Computed values

r2SCAN+rVV10 predicts that the etch step *Zn + *OH + HF(g) + H2O(g) → *Zn-F + H2O(g) + H2O(g) (HF turning OH into H2O, with H2O as the proton's relay) on hydroxylated wurtzite ZnO(10-10), with 3.0 terminal OH, 3.0 bridging OH and 3.0 H2O per nm² (in-plane cell area of 1.34 nm²) has a newly formed Zn–F bond distance in the product state of 1.92 Å.
DFT (PBEsol) predicts that interstitial molybdenum (Moᵢ) diffusion in wurtzite BeO (path: the lowest for long-range travel within one plane, charge +2) (remark: the supercell may bias an open shell's anisotropy; not checked against measurements) has a strain derivative of the migration barrier for biaxial strain in the (001) plane (tensile positive) of -49 meV/%, a min. dE_m/dε over orientations (uniaxial stress ∥ [100], tensile ε > 0) of -67 meV/% and a highest change in migration barrier per unit tensile strain over all orientations, uniaxial stress along [100] of 46 meV/%.
optB88-vdW//rev-vdW-DF2 predicts that AlH2I adsorbed on Al-terminated D023-ZrAl3(110) (remark: the same calculation in rev-vdW-DF2 missed its lab check) has an E_ads (negative if bound) of -2.26 eV and an energy of formation from Al(s), HI(g) and H₂(g) of -2.51 eV.
r2SCAN+rVV10 predicts that the reaction O-H* + O-AlMe(OiPr)* → (O)2Al(OiPr)* + CH4 (later ligand exchange; following O-H* + AlMe2(OiPr) → O-AlMe(OiPr)* + CH4; the grafted Al is bonded to one O and one OH of the surface) on hydroxylated m-HfO₂(-111) (2.3 terminal OH nm⁻², 2.3 bridging OH nm⁻²) (surface supercell of 1.31 nm²) has a ΔE_ZPE of activation of -0.12 eV and a zero-point vibrational contribution to the energy of reaction to the separated products of -0.04 eV.